First-principles data

When In on Ge's site next to Si on Ge's site in diamond-cubic Ge (Fd-3m) (at the measured lattice, charge -1) is calculated with r²SCAN, the avg. Bader charge (3 Ge sites, 3.0 Å from defect center) is -0.11 e, the avg. Bader charge (3 Ge sites, 3.2 Å from defect center) is -0.12 e, the avg. Bader charge (5 Ge sites, 4.1 Å from defect center) is 0.00 e, the avg. Bader charge (2 Ge sites, 4.2 Å from defect center) is 0.00 e and the avg. Bader charge (3 Ge sites, 5.0 Å from defect center) is 0.00 e.